## ordered Sr$_{0.5}$Ca$_{0.5}$ZrO$_3$ (space group P4/mmm, no. 123)
r2SCAN meta-GGA results
density: 4.788 g/cm³
mean distance to the nearest neighbour: 2.230 Å
lattice constant a: 4.130 Å
lattice constant c: 8.258 Å
mean distance from the Zr site to its 6 nearest neighbours: 2.065 Å